B3LYP-D4/C-PCM gives the first transition state in the aqueous cleavage of the Hf-N bond of HfF3-NHHf(OH)3 (a cluster model of the oxidised surface of a nitride of Hf) by F⁻ (3 further explicit waters, etchant at 1 mol/L, a path on which the metal first binds the new group; at this point: Hf-F forms) a r(Hf–N_leaving) of 2.245 Å, an imaginary frequency magnitude of 106 1/cm, a length of the forming Hf–F bond of 3.217 Å and a forming bond–leaving group bond angle of 87 °.